Simulation summary

[GGA-PBEsol] Al3InSb2As2 (Cm), +1.6% biaxial strain in (010), no Poisson relaxation: calculated band gap = 0.00 eV